Computed values

Q: What does HSE06 hybrid DFT give for K2CdSiS4 (space group Pmmn, #59)?
A: The net magnetic moment is 0.0 μB per atom.

Task: estimate the r2SCAN+U result for Zn3FeAlO6 (space group R3m, #160).
Answer: net magnetic moment 0.0 μB per atom

Task: estimate the r2SCAN+rVV10 result for CuCo2ScO6 (space group R3).
Answer: net magnetic moment 0.2 μB per atom

Q: What does r2SCAN+rVV10 give for Rb2OsF6 (space group P-3m1)?
A: The net magnetic moment is 0.0 μB per atom.

Task: estimate the r2SCAN meta-GGA result for Cs2YCuSb2 (space group P-4m2, #115).
Answer: net magnetic moment 0.0 μB per atom

Q: What does HSE06 hybrid DFT give for AgAs2O6 (space group C2/m, #12)?
A: The net magnetic moment is 0.0 μB per atom.

Task: estimate the DFT (PBE) result for Ba2Pt3O8 (space group R-3m, #166).
Answer: net magnetic moment 0.0 μB per atom

Q: What does DFT (PBE) give for GaCr4S8 (space group F-43m, #216)?
A: The net magnetic moment is 0.0 μB per atom.

Q: What does r2SCAN+rVV10 give for NaAg3O2 (space group Ibam, #72)?
A: The net magnetic moment is 0.0 μB per atom.

Q: What does r2SCAN+U give for Li2CrO3 (space group P-1, #2)?
A: The net magnetic moment is 0.0 μB per atom.

Task: estimate the r2SCAN meta-GGA result for trigonal Rb2GeF6.
Answer: net magnetic moment 0.0 μB per atom

Q: What does r2SCAN meta-GGA give for Mn2Ni2GeSi (space group Pmc21, #26)?
A: The net magnetic moment is 1.1 μB per atom.

Q: What does r2SCAN meta-GGA give for LiSrAlAs2 (space group I-4m2)?
A: The net magnetic moment is 0.0 μB per atom.

Task: estimate the r2SCAN meta-GGA result for LaRu2Al2B (space group P4/mmm, #123).
Answer: net magnetic moment 0.0 μB per atom

Task: estimate the DFT (PBE) result for SmRhSe (space group F-43m) (remark: 4f moments left out).
Answer: net magnetic moment 0.0 μB per atom

Task: estimate the r2SCAN meta-GGA result for Sc4Co7Ge6 (space group Im-3m).
Answer: net magnetic moment 0.0 μB per atom

Task: estimate the DFT (PBEsol) result for pyrite-type PtAs2.
Answer: net magnetic moment 0.0 μB per atom

Q: What does r2SCAN meta-GGA give for polydymite (Ni3S4)?
A: The net magnetic moment is 0.0 μB per atom.

Q: What does r2SCAN+U give for Li2MgF4 (space group Imma, #74)?
A: The net magnetic moment is 0.0 μB per atom.

Task: estimate the r2SCAN meta-GGA result for Nb2NiOs5 (space group Pmmn, #59).
Answer: net magnetic moment 0.0 μB per atom

Task: estimate the r2SCAN+U result for Fe3CrO6 (space group Pc, #7).
Answer: net magnetic moment 0.0 μB per atom

Task: estimate the r2SCAN meta-GGA result for KPd2P2 (space group I4/mmm, #139).
Answer: net magnetic moment 0.0 μB per atom

Q: What does r2SCAN+rVV10 give for Rb3Ca2MgBi3 (space group Cmme, #67)?
A: The net magnetic moment is 0.0 μB per atom.

Task: estimate the r2SCAN+U result for FeOsO4 (space group P-421m, #113).
Answer: net magnetic moment 0.0 μB per atom